Calculated properties

r²SCAN+rVV10 predicts that free-standing Al2O3(001) (θ parent phase, C2/m, thickness of 5 cation layers) (bare slab, Miller indices for a 11.8 × 2.9 × 5.6 Å cell) (remark: not checked against measurements) has a surface stress along the cell's 2.90 Å edge (positive if tensile) of -2.65 N/m, a surface stress perpendicular to the cell's 2.90 Å edge (positive if tensile) of 5.58 N/m and a magnitude of the shear surface stress along the cell's 2.90 Å edge of 0.00 N/m.